{"compound": "(Sc, W) co-doped monoclinic ZrO₂ (P21/c) with 6.25% Sc and 3.12% W on the cation sites", "system": "stress-free, Zr₂₉Sc₂WO₆₄ SQS supercell, one configuration", "method": "r2SCAN+rVV10", "mean Born effective charge of Sc [e]": 4.01, "mean Born effective charge of Zr [e]": 5.32, "mean Born effective charge of W [e]": 6.74, "mean Born effective charge of O [e]": -2.64}